Simulation summary

DFT-r2SCAN gives Pd2Si (space group P-62m, no. 189) a mean net Bader charge per Si atom of 0.78 e.